Within optB88-vdW//rev-vdW-DF2, the fragmentation of adsorbed Nb(CH2)(CH3) into Nb(CH3) and CH2 adspecies on Si-terminated NbSi2(10-12) (remark: this method puts whole depositions too far uphill) is found to have a reaction energy E_rxn, non-interacting separate adsorbates of -0.07 eV. Within RPBE, H in an interstitial site at the commensurate MoSi2(110)/TiN(111) interface, MoSi2 in its tetragonal form and TiN with Ti termination (Γ = 1/0.71 atoms/nm², 4:9 interface supercell, twisted by 0.1°, TiN lattice strained 0.9% and 0.6%) (remark: the same calculation in r2SCAN missed its lab check; an idealized interface, with no sites tried inside the TiN; the conductor would break within itself first) is found to have a free-surface minus interface segregation energy per solute atom (Rice-Wang, negative = embrittling), with the solute on the MoSi2 fracture surface of -0.21 eV.